Computed values

DFT (r2SCAN) run on a-InGaZnO4 (cooling rate 3 K/ps), O atom (bonded to 3 In and 1 Zn; 3.68 Å from the defect) at interstitial H (charge -1; as a hydroxyl; nearest metals Ga at 2.3 Å, Zn at 2.5 Å, Zn at 2.6 Å, In at 3.0 Å and Zn at 3.1 Å) (remark: such values missed their lab check; a learned potential made the glass; it may ionize in a larger cell; metals trap two of the electrons, and in HSE06 such forms are almost never as stable as charge +1) finished: ¹⁷O NMR quadrupolar coupling parameter C_Q = -2.03 MHz, EFG asymmetry parameter η = 0.82